DFT results

Formula; Symmetry; Case; Method; Remark; Result
alpha-aluminum(III) oxide; R-3c; Ge–C complex (GeAl–CO), charge -1, C1 symmetry, local vibrational mode: the 2nd highest of 2; RPBE at r²SCAN's lattice; its lab check passed, but had no case like this; harmonic wavenumber ν̃ 948 cm^-1
α-cristobalite SiO2(101) with 4.9 single silanols per nm²; -; "band of the skeletal bend at C bonded to three C and N (mixed with the C-C stretch of CH3 bonded to C; rock of CH3 bonded to C; the highest in wavenumber of 3 such; 5 modes per cell) at the reacting site after the step O-H* + Mo(NtBu)2(NMe2)2 → O-Mo(NtBu)2(NMe2)* + HNMe2, 1.6 nm² cell"; r²SCAN+rVV10; "such values missed their lab check in r2SCAN+rVV10; the product may have lower forms"; mean harmonic wavenumber weighted by IR intensity 1211 cm^-1